DFT results

When orthorhombic ZrTiNbN3 [Imm2, no. 44] (-0.8% biaxial strain in the (001) plane) is calculated with PBEsol, the calculated E_g is 0.00 eV.